Simulation summary

r2SCAN on r2SCAN+rVV10 geometries gives a surface Ir atom (bonded to 9 Ir, and to C of the adsorbate; 1.2 Å below the adsorbate-free surface's top heavy atom; one of 2 alike) beside reacted GaMe3 (split into CH3Ga (on Ir) and 2 × CH3 (on Ir)) on Ir(111)-(2×2) with 0.25 ML of O in fcc sites (coverage 0.98 per nm²) (remark: other products may be lower) a Bader charge of Ir (ground state) of 0.09 e and a Bader charge of Ir (with the core hole, counting its charge) of -0.10 e.